Calculated properties

## C12H12CdI2N2 [C2/c, no. 15]
r2SCAN+rVV10 shifted to the HSE06 gap results
n(589 nm) at 37° from c: 1.77
RI at 589 nm (along b): 1.98
refractive index n at 46° from [100] (λ = 589 nm): 2.21

## LiBaB3S6 [Cc, no. 9]
r2SCAN meta-GGA results
average Bader volume of Li: 4.0 Å³
average Bader volume of Ba: 27.1 Å³
average Bader volume of B: 4.5 Å³
average Bader volume of S: 33.8 Å³